Crystal; Case; Functional; Remark; Nuclear quadrupole coupling constant C_Q of ¹⁷O [MHz]
underdense amorphous InGaZnO4 of density 5.24 g/cm³; "O atom (bonded to 1 Ga and 2 Zn; 2.39 Å from the defect) at interstitial H (charge +1; as a hydroxyl; nearest metals In at 2.6 Å, Zn at 2.7 Å, Zn at 2.7 Å, Zn at 2.7 Å and Ga at 3.3 Å)"; HSE06 on r2SCAN geometries; "such values missed their lab check; a learned potential made the glass"; 5.37